Computed values

Compound  Space group  Functional  Result
Sn2PtS6  P-3m1  r²SCAN+D3(BJ)  c13 15.98 GPa; c33 28.74 GPa; c44 11.55 GPa; ν_H 0.236
MnFe3Ni12  P4/mmm  PBEsol  c13 176.5 GPa; c33 317.4 GPa; c44 153.5 GPa; largest local magnetic moment (spin contribution) 3.208 Bohr magnetons; ν_H 0.284; longitudinal sound speed in the polycrystalline material 6.404 km/s
Al3P2As  P3m1  LDA  c13 45.88 GPa; c33 163.9 GPa; c44 39.71 GPa; ν_H 0.275; calculated Vickers hardness (empirical relation) 6.816 GPa; longitudinal sound speed in the polycrystalline material 7.088 km/s
Na4CdAs2  R-3m  r2SCAN  c13 9.40 GPa; c33 59.63 GPa; c44 6.13 GPa; ν_H 0.281; longitudinal sound speed in the polycrystalline material 3.612 km/s; S-wave velocity of the polycrystalline material 1.995 km/s